| Crystal | System | Method | Remark | Result |
|---|---|---|---|---|
| HfO2(-111) (monoclinic, hydroxylated, 2.3 terminal OH nm⁻² + 2.3 bridging OH nm⁻²) | Cl atom (bonded to Hf of the surface) of intact adsorbed SOCl2, 0.76 nm⁻² coverage | r2SCAN+rVV10 | partly dissociated, with a bond stretched by over 18%; at best metastable, as a reacted form is lower | chlorine–hafnium bond distance to the surface 2.53 Å; height h above the top non-H atom of the adsorbate-free slab 0.9 Å |
| decomposition of surface-bound CH3CH2CH2CH3 to surface-bound CH3CH2CH2CH2 and hydrogen adatom on Rh(100) | - | rev-vdW-DF2 | - | breaking C-H bond distance at the TS 1.56 Å; imaginary frequency of the transition state (magnitude, rigid slab) 756 1/cm; net atomic Bader charges summed over the adsorbate in the transition state -0.02 e; ZPE(TS) − ZPE(reactant state) -0.14 eV |
| bare Ag(111) | ordered monolayer of the carboxylic acid C8H8O2 (R-COOH → RCOO* + ½ H2, R = benzyl), 3.47 molecules per nm², 1 per cell | rev-vdW-DF2 | this kind of calculation missed its lab check; such changes were mostly too negative | Φ_coated − Φ_uncoated -0.26 eV |
| monoclinic ZrO2 | point defect Ru_Zr, charge -3, spin 1/2, about C1 symmetry, nucleus: Ru with 4 O at 1.98 to 2.13 Å and 2 Zr at 2.68 to 2.79 Å, part of the defect and with the most spin | hybrid DFT (HSE06) | transition-metal guests' couplings missed their lab check; this charge is never the stable one; the orbital term is left out, and may be large | A_iso(¹⁰¹Ru) 42.8 MHz; ¹⁰¹Ru uniaxial hyperfine parameter (A∥ − A_iso)/2 33.1 MHz |